The (110) surface of YAlSi (I41md) (4.3 Å film) was studied in DFT (LDA), where its density of states within about 0.2 eV of the Fermi level equals 0.384 states/eV per atom.
Ba$_{5}$Ag (#123) was studied in OFR2, where its density of states within about 0.2 eV of the Fermi level equals 1.406 states/eV per atom.
The (11-20) surface of Ba2Pt6GaAs (R-3m) (6.7 Å film) was studied in DFT-HSE06 (remark: doubtful: the average over energy may be far from the value at the Fermi level itself, and can even change the other way), where its density of states within about 0.2 eV of the Fermi level equals 0.385 states/eV per atom.
Within BEEF-vdW, TiNiAl$_{2}$ (#156) is found to have a density of states within about 0.2 eV of the Fermi level of 0.527 states/eV per atom and a mean Fermi velocity of 2.060 10⁵ m/s.
a MgLa$_{3}$Zn$_{4}$(10$\bar{1}$0) slab (#166) (5.8 Å thick) was studied in DFT-PBEsol, where its density of states within about 0.2 eV of the Fermi level equals 0.932 states/eV per atom.
Within DFT-r2SCAN, a Sn$_{2}$HgBi$_{2}$(100) slab (#2) (8.8 Å thick) (remark: doubtful) is found to have a density of states within about 0.2 eV of the Fermi level of 0.407 states/eV per atom.
Within DFT-HSE06, the (11-20) surface of Ti4InBiN2 (P-6m2) (8.0 Å film) is found to have a density of states within about 0.2 eV of the Fermi level of 0.413 states/eV per atom.
The (110) surface of Cu8Sb (I4/mmm) (11.0 Å film) was studied in DFT-PBEsol, where its density of states within about 0.2 eV of the Fermi level equals 0.311 states/eV per atom.
Within DFT-HSE06, an ordered Sb$_{2}$Se$_{1.5}$Te$_{1.5}$(010) slab (#71) (12.1 Å thick) is found to have a density of states within about 0.2 eV of the Fermi level of 0.398 states/eV per atom.
a Pt$_{2}$Ni$_{5}$(101) slab (#139) (7.9 Å thick) was studied in DFT-r2SCAN, where its density of states within about 0.2 eV of the Fermi level equals 0.997 states/eV per atom, its spin polarisation near the Fermi level equals -57.54 % and its largest spin moment on one atom equals 1.031 μB.
a La$_{2}$Rh$_{2}$Pd(100) slab (#71) (9.1 Å thick) was studied in vdW-DF2, where its density of states within about 0.2 eV of the Fermi level equals 0.675 states/eV per atom.
a Ni$_{2}$B(001) slab (#62) (6.2 Å thick) was studied in r2SCAN+rVV10, where its density of states within about 0.2 eV of the Fermi level equals 0.541 states/eV per atom.